{"formula": "Y2Sc3Cu2", "sg": "C2/m", "xc": "r²SCAN", "Bader volume averaged over Y sites [Å^3]": 22.2, "Bader volume averaged over Sc sites [Å^3]": 18.3, "Bader volume averaged over Cu sites [Å^3]": 30.8}
{"formula": "TaNb14Rh", "sg": "Cmmm", "xc": "r²SCAN", "Bader volume averaged over Ta sites [Å^3]": 18.4, "Bader volume averaged over Nb sites [Å^3]": 17.4, "Bader volume averaged over Rh sites [Å^3]": 20.9}
{"formula": "C18H13N3", "sg": "P-1", "xc": "r2SCAN+rVV10", "Bader volume averaged over C sites [Å^3]": 10.0, "Bader volume averaged over H sites [Å^3]": 6.6, "Bader volume averaged over N sites [Å^3]": 16.3}
{"formula": "CoPd2S2", "sg": "Ibam", "xc": "r²SCAN", "Bader volume averaged over Co sites [Å^3]": 9.5, "Bader volume averaged over Pd sites [Å^3]": 15.2, "Bader volume averaged over S sites [Å^3]": 15.8}
{"formula": "Sr2RhAl2", "sg": "R-3m", "xc": "r²SCAN", "Bader volume averaged over Sr sites [Å^3]": 36.4, "Bader volume averaged over Rh sites [Å^3]": 40.8, "Bader volume averaged over Al sites [Å^3]": 19.1}
{"formula": "Sc6GeS4", "sg": "Cmcm", "xc": "r²SCAN", "Bader volume averaged over Sc sites [Å^3]": 12.3, "Bader volume averaged over Ge sites [Å^3]": 34.0, "Bader volume averaged over S sites [Å^3]": 24.7}
{"formula": "Li3GaRh2O6", "sg": "C2/m", "xc": "r²SCAN", "Bader volume averaged over Li sites [Å^3]": 3.0, "Bader volume averaged over Ga sites [Å^3]": 7.1, "Bader volume averaged over Rh sites [Å^3]": 11.6, "Bader volume averaged over O sites [Å^3]": 11.9}
{"formula": "MgNi3B", "sg": "Pm-3m", "xc": "r²SCAN", "Bader volume averaged over Mg sites [Å^3]": 5.5, "Bader volume averaged over Ni sites [Å^3]": 14.3, "Bader volume averaged over B sites [Å^3]": 7.6}
{"formula": "BaPtZn2Ge", "sg": "I4mm", "xc": "r²SCAN", "Bader volume averaged over Ba sites [Å^3]": 24.5, "Bader volume averaged over Pt sites [Å^3]": 26.7, "Bader volume averaged over Zn sites [Å^3]": 15.8, "Bader volume averaged over Ge sites [Å^3]": 22.9}
{"formula": "YMgGa", "sg": "P6_3/mmc", "xc": "r²SCAN", "Bader volume averaged over Y sites [Å^3]": 17.7, "Bader volume averaged over Mg sites [Å^3]": 9.0, "Bader volume averaged over Ga sites [Å^3]": 39.4}
{"formula": "RbCaNpBr6", "sg": "P-31c", "xc": "r2SCAN+U", "Bader volume averaged over Rb sites [Å^3]": 30.8, "Bader volume averaged over Ca sites [Å^3]": 13.9, "Bader volume averaged over Np sites [Å^3]": 22.5, "Bader volume averaged over Br sites [Å^3]": 45.0}
{"formula": "LaNiRhGaSn", "sg": "P4/nmm", "xc": "r²SCAN", "Bader volume averaged over La sites [Å^3]": 21.7, "Bader volume averaged over Ni sites [Å^3]": 17.0, "Bader volume averaged over Rh sites [Å^3]": 20.7, "Bader volume averaged over Ga sites [Å^3]": 17.2, "Bader volume averaged over Sn sites [Å^3]": 20.9}